In4AsSbP2 (space group Amm2); PET-OMat-S+D3(BJ) (machine-learned potential); longitudinal acoustic velocity (polycrystalline average): 4.084 km/s; aggregate shear-wave velocity VS: 2.199 km/s; θD from elastic constants: 239.1 K
Ag5PS4 (space group Cmc21); DFT (r2SCAN); V/N: 20.4 A^3/atom
FeCo, film, in (001) orientation,, roughly 8 Å in thickness, a {110} face of the cubic parent, outermost iron substituted with manganese; AM05; calculated band gap: 0.00 eV
phenacite-type germanium(IV) nitride, (0001) slab, slab thickness = 7.8 Å; HSE06@PBE; CBM depth below vacuum: 4.93 eV
CsOs2O6 (space group I41/amd), Ba substituting for Cs, 1 in 4; PET-MAD-S 1.6 (machine-learned potential); energy of substitution: -2.49 eV
CuAu (space group P-6m2); DFT-PBEsol; density of states N(E) averaged over approximately EF ± 0.2 eV: 0.309 states/eV per atom; Fermi-surface average of vF: 11.02 10⁵ m/s
Ga3In2Sb5 (space group C2), neutral indium vacancy (VIn), 30-atom host supercell, chemical potentials taken from the elemental phases; DFT-PBE; E_form: 2.31 eV
RbBiO3 (space group Pm-3m); DFT-PBEsol; V/N: 15.5 A^3/atom
MoWSO3, ultrathin sheet; TPSS (remark: doubtful: it includes the strain energy of another functional's geometry); formation energy: -1.62 eV atom⁻¹
GeSi5N8 (space group Pm), neutral silicon vacancy (VSi) (site 3 of 5), 28-atom supercell; DFT-PBEsol; average nearest-neighbor outward relaxation at the defect site: 0.149 Å; maximum host-atom displacement: 0.187 Å
NbZrHfN3 (space group Imm2), neutral niobium on the hafnium site (NbHf), 30-atom supercell; PW91; density of states N(E) averaged over approximately EF ± 0.4 eV: 0.323 states/eV per atom
MoTi4N5 (space group C2/m), (100) slab, slab thickness = 12.9 Å; DFT-PBEsol; average nearest-neighbor distance: 2.014 Å; slab thickness between the outermost nuclei: 11.73 Å; smallest interatomic separation: 1.884 Å